Simulation summary

formula  case  theory  remark  isotropic hf interaction constant a of ⁶⁹Ga [MHz]  dipolar hyperfine coupling T(⁶⁹Ga) (A∥ = A_iso + 2T) [MHz]
hexagonal gallium(III) nitride  Cd_Ga–Mn_Ga center, charge -1, spin 2, about Cs symmetry, nucleus: Ga with 4 N at 1.95 Å, 3.18 Å from the atom with the most spin, mean of 2 alike  HSE  the isotropic part lacks core polarization  9.91  0.69